Simulation summary

Hf4Mo (Fmmm) was studied in PET-OMAD-S (machine-learned potential), where its energy relative to the R-3m structure equals 75.80 meV/atom. magnesium indium selenide (I-4, no. 82) was studied in MACE-MPA-0+D3(BJ) (machine-learned potential), where its energy relative to the R-3m structure equals 12.14 meV/atom. boron monosulfide (P6₃/mmc, no. 194) was studied in SevenNet-l3i5 (machine-learned potential) (remark: doubtful: it includes the strain energy of another functional's geometry), where its energy relative to the R-3m structure equals 1622 meV/atom. CuAu-ordered In₀.₅Ga₀.₅Sb was studied in LAK, where its energy relative to the R-3m structure equals -371.3 meV/atom. nickel ditelluride (Cmcm, no. 63) was studied in PET-OMat-S (machine-learned potential) (remark: doubtful: it includes the strain energy of another functional's geometry), where its energy relative to the R-3m structure equals 14.66 meV/atom. Pt₃Ag₅ (P4/mmm, no. 123) was studied in vdW-DF-cx (remark: doubtful: it includes the strain energy of another functional's geometry), where its energy relative to the R-3m structure equals 24.94 meV/atom. Within EAM (force field), TaCo3 (P63/mmc) is found to have an energy relative to the R-3m structure of -1.46 meV/atom. BSe (F-43m) was studied in PET-OMat-S (machine-learned potential) (remark: doubtful: it includes the strain energy of another functional's geometry), where its energy relative to the R-3m structure equals 1041 meV/atom. Within WC, LaY₄ (Cmmm, no. 65) (remark: doubtful: it includes the strain energy of another functional's geometry) is found to have an energy relative to the R-3m structure of 15.06 meV/atom. Within RPA@r²SCAN, Na2O (P63mc) is found to have an energy relative to the R-3m structure of 10.38 meV/atom. palladium(II) selenide (Fm-3m, no. 225) was studied in LDA (VWN) (remark: doubtful: it includes the strain energy of another functional's geometry), where its energy relative to the R-3m structure equals 11.99 meV/atom. Within LDA, SrIn (P6₃/mmc, no. 194) (remark: doubtful: it includes the strain energy of another functional's geometry) is found to have an energy relative to the R-3m structure of 81.97 meV/atom. Within LDA (VWN), MgGe2 (P6/mmm) (remark: doubtful: it includes the strain energy of another functional's geometry) is found to have an energy relative to the R-3m structure of 97.46 meV/atom.